Calculated properties

a mean-field microkinetic model on r²SCAN+rVV10//rev-vdW-DF2 (worse than guessing on published processes) run on thermal Mo ALD on Mo(110) with [MoO2(acac)2] as precursor and Si2H6 as co-reactant, doses: 10 Pa for 2 s then 100 Pa for 10 s, with 5 s purges, acac: acetylacetonate (remark: this model missed its lab check; the model has no sink for the precursor's carbon, so any that stays limits growth; no growth of Mo, with solid SiO2 favoured; that may be false, as this functional puts deposition too far uphill) finished: net Mo GPC at 100 °C = 0.00 atoms/nm², net Mo GPC at 200 °C = 0.00 atoms/nm², net Mo GPC at 300 °C = 0.00 atoms/nm², net Mo GPC at 400 °C = 0.00 atoms/nm²
rev-vdW-DF2 on r²SCAN+rVV10 geometries run on single Bi adatom on suspended graphene with a Stone–Wales (55-77) defect (remark: the same calculation in r2SCAN+rVV10 missed its lab check) finished: binding energy at the most stable site, relative to the free atom (positive = bound) = 0.44 eV, transition-state energy for penetration relative to the free atom = 7.86 eV, energy change from an adatom on the pristine sheet to the most stable site = -0.26 eV, ΔETS for passing through the sheet (ref. adatom on pristine sheet) = 8.04 eV
r²SCAN + SOC + Boltzmann transport with a constant relaxation time run on LuNiSn4 in No. 65, r2SCAN-optimized geometry with lattice parameters a < c < b (remark: the same calculation in r2SCAN missed its lab check on Hall coefficients for a constant mean free path; a component's sign depends on the scattering that is assumed; so anisotropic that a polycrystal's value can lie far from the mean) finished: ordinary Hall effect (OHE) coefficient in a weak a-axis magnetic field at 295 K (negative for electrons) = 9.43 ×10⁻¹⁰ m³/C, ordinary low-field Hall coefficient RH for B ∥ b at 295 K (negative for electrons) = -1.63 ×10⁻¹⁰ m³/C, 295 K low-field ordinary Hall coefficient (B along c, electrons negative, holes positive) = 8.53 ×10⁻¹⁰ m³/C, orientation-averaged normal Hall coefficient at 295 K (low field, negative for n-type conduction) = 5.44 ×10⁻¹⁰ m³/C
r²SCAN ΔSCF on r²SCAN+rVV10 geometries run on bare amorphous InGaZnO4, C atom (in C4H10In; bonded to 2 H, C and In; one of 2 alike) of reacted InEt3 (split into C4H10In (on O) and C2H5 (on In)), coverage 0.86 per nm² (remark: not checked against measurements; one small patch, and a learned potential made the glass; other products may be lower) finished: core-level C 1s binding-energy shift (relative to C bonded to 2 H, C and In in gaseous InEt3) = 0.39 eV, initial-state part of the C 1s shift (relative to C bonded to 2 H, C and In in gaseous InEt3) = 1.31 eV, final-state (screening) part of the C 1s shift (relative to C bonded to 2 H, C and In in gaseous InEt3) = -0.92 eV
RPBE//r²SCAN+rVV10 run on AlN(10-10), with one OH on each top Al and one H on each top N, after adsorbing 8.6 HCl per nm², reaction HCl(g) → HCl(surface, split or whole), lateral cell area of 0.93 nm² (remark: not checked against measurements; a rebuilt layer, which a real surface needn't reach; the starting surface has a lower form) finished: mean reaction energy between zero coverage and this coverage = -0.71 eV, average reaction energy from 6.5 per nm² to this coverage = -0.26 eV
r²SCAN+rVV10 run on SiH2Cl2 on clean TiN(100), coverage 0.86 × 10¹⁴ cm⁻², molecular state (remark: this method missed its lab check; at best metastable, as a reacted form is lower in r2SCAN+rVV10) finished: adsorbate binding energy Eb (more negative = stronger binding) = -1.80 eV
ωB97X-D3(BJ) run on intermediate of the gas-phase ligand exchange Ir(C2H4)2Cp + AlCl3 → Ir(C2H4)2Cl + AlCpCl2, singlet state, old and new bonds both present finished: entropy relative to the separated reactants at 298 K and 1 bar = -179.8 J/(mol K), Σq_Hirshfeld (atoms of reactant 1) = 0.18 e
DFT (r2SCAN) run on non-crystalline In-Ga oxide of metal composition In:Ga = 3:1, In atom (bonded to 6 O at 2.14 to 2.27 Å), defect-free, melt-quenched sample 3 (remark: such values missed their lab check, which had only other elements; a learned potential made the glass) finished: quadrupole coupling constant C_Q of ¹¹⁵In = -137 MHz, quadrupolar asymmetry parameter ηQ = 0.39
r²SCAN molecular dynamics run on a-SiO2 surface at a free OH coverage of 1.4 per nm², one impact of a neutral 15 eV Ar atom, incident along the normal, aimed at a point 0.1 Å from the highest Si atom, on a line that passes 1.28 Å from O at the top and 1.96 Å from H 0.1 Å above the top, slab at 0 K, depths below the host's highest atom, negative above it (remark: one trajectory, not a mean; a learned potential made the glass) finished: potential energy gain after 64.3 fs = 6.22 eV, potential energy gain after 82.3 fs = 6.35 eV, potential energy gain after 100.3 fs = 7.03 eV, potential energy gain after 118.3 fs = 6.17 eV, potential energy gain after 158.8 fs = 7.06 eV
HISS run on Si, point defect Se_Si, total spin moment of 0 μB in the +2 charge state and 1 μB in the +1 charge state (remark: this method missed its lab check) finished: (2+/+) charge transition level above the VBM = 0.80 eV, (2+/+) charge transition level below the CBM = 0.62 eV [experiment: Si (Fd-3m): defect level below the conduction band 593.2 meV (for Se, double donor, second donor level (+/++), optical ionization), defect level below the conduction band 306.63 meV (for Se, double donor, neutral (0/+), ground state 1s(A1), isolated tetrahedral site, absorption)]
HSE06 + Boltzmann transport with a constant mean free path run on Nb5Pd4P4 in I4/m, r2SCAN structure (remark: not checked against measurements) finished: orbital magnetoresistance with the field perpendicular to the current (three-axis average, field × mean free path = 100 T nm) = 2.3 %, orbital magnetoresistance with the field perpendicular to the current (three-axis average, field × mean free path = 1000 T nm) = 65 %, orbital LMR at B × MFP = 100 T nm (mean of three axes) = 1.0 %, orbital LMR at B × MFP = 1000 T nm (mean of three axes) = 22 %
ωB97X-D3(BJ) run on gaseous MoOBr2, name: dibromooxomolybdenum finished: harmonic wavenumber of normal mode 1 of 6 in order of increasing frequency = 69 1/cm, harmonic wavenumber of normal mode 2 of 6 in order of increasing frequency = 101 1/cm, harmonic wavenumber of normal mode 3 of 6 in order of increasing frequency = 178 1/cm, harmonic wavenumber of normal mode 4 of 6 in order of increasing frequency = 270 1/cm, harmonic wavenumber of normal mode 5 of 6 in order of increasing frequency = 352 1/cm, harmonic wavenumber of normal mode 6 of 6 in order of increasing frequency = 1113 1/cm